DFT results

crystal & method & remark & formation energy taking CH4(g), H2O(g) and H2(g) as reference states [eV] \\
\hline
CH3CO(ads) on Ru(10-15) & optB88-vdW//rev-vdW-DF2 & the same calculation in rev-vdW-DF2 missed its lab check & 1.09 \\